Q: What does SCAN give for Cr3Si-type Nb₃Si (remark: doubtful: it includes the strain energy of another functional's geometry)?
A: The enthalpy of formation is -0.38 eV/atom.

Q: What does DFT-r2SCAN give for Ru₂GeTi in P4/mmm?
A: The enthalpy of formation is -0.60 eV/atom.

Task: estimate the DFT-r2SCAN result for A15 V3Si in Pm-3n.
Answer: enthalpy of formation -0.51 eV/atom
When it is measured, the formation enthalpy is -36 kcal/mol (298 K).

Task: estimate the DFT-PBEsol result for WMoCGe in P3m1.
Answer: enthalpy of formation 0.00 eV/atom

Q: What does DFT-r2SCAN give for SnZn₂O₃ in I4/mmm?
A: The enthalpy of formation is -1.08 eV/atom.

Task: estimate the PET-OMat-S+D3(BJ) (machine-learned potential) result for GaAl2NP2 in P3m1.
Answer: enthalpy of formation -0.48 eV/atom

Task: estimate the DFT-r2SCAN result for thallium tantalum selenide in I-43m.
Answer: enthalpy of formation -0.71 eV/atom

Q: What does SevenNet-0 (machine-learned potential) give for MgZnO₂ in I-42d?
A: The enthalpy of formation is -2.06 eV/atom.